Task: estimate the r²SCAN result for cleavage through a sheet of Hf on Rh sites in the (111) plane of Rh in Fm-3m (4.0 Hf per nm² or 1 per 4 primitive cells of the plane, neutral cell, cut between atomic planes 2.19 Å apart) (remark: r2SCAN probably overstates the clean faces' magnetism).
Answer: rigid separation energy (at a rigid opening of 0.25 Å) 0.417 J/m², rigid separation energy (at a rigid opening of 0.45 Å) 1.049 J/m², rigid separation energy (at a rigid opening of 0.5 Å) 1.218 J/m², rigid separation energy (at a rigid opening of 0.65 Å) 1.716 J/m², rigid separation energy (at a rigid opening of 0.9 Å) 2.467 J/m² and rigid separation energy (at a rigid opening of 1.4 Å) 3.542 J/m²

Q: What does r²SCAN give for decohesion between adjacent (111) planes in cubic Pt3 Ti1 in No. 221 (Cu₃Au-type, interplanar spacing 2.26 Å at the cut, Pt and Ti exposed on both fracture surfaces)?
A: The rigid separation energy (at a rigid opening of 0.15 Å) is 0.150 J/m², the rigid separation energy (at a rigid opening of 0.3 Å) is 0.504 J/m², the rigid separation energy (at a rigid opening of 0.45 Å) is 0.946 J/m², the rigid separation energy (at a rigid opening of 0.5 Å) is 1.100 J/m², the rigid separation energy (at a rigid opening of 0.6 Å) is 1.407 J/m² and the rigid separation energy (at a rigid opening of 0.8 Å) is 1.985 J/m².

Q: What does r²SCAN give for decohesion between adjacent (10-14) planes in hexagonal C1 Si1 in No. 186 (4H polytype, cleaved between atomic layers 0.16 Å apart, giving one Si-terminated and one C-terminated surface)?
A: The rigid separation energy (at a rigid opening of 0.15 Å) is 0.279 J/m², the rigid separation energy (at a rigid opening of 0.3 Å) is 0.982 J/m², the rigid separation energy (at a rigid opening of 0.45 Å) is 1.939 J/m², the rigid separation energy (at a rigid opening of 0.6 Å) is 3.023 J/m², the rigid separation energy (at a rigid opening of 0.68 Å) is 3.619 J/m² and the rigid separation energy (at a rigid opening of 0.8 Å) is 4.506 J/m².

Q: What does r²SCAN give for cleavage through a sheet of C on Al sites in the (10-10) plane of AlN in P63mc (wurtzite structure, 1.62 C per nm² or 1 per 4 primitive cells of the plane, neutral cell, cut between atomic planes 1.79 Å apart, with Al and N outermost on both sides)?
A: The rigid separation energy (at a rigid opening of 0.25 Å) is 0.609 J/m², the rigid separation energy (at a rigid opening of 0.41 Å) is 1.313 J/m², the rigid separation energy (at a rigid opening of 0.45 Å) is 1.499 J/m², the rigid separation energy (at a rigid opening of 0.65 Å) is 2.374 J/m², the rigid separation energy (at a rigid opening of 0.9 Å) is 3.222 J/m² and the rigid separation energy (at a rigid opening of 1.4 Å) is 4.405 J/m².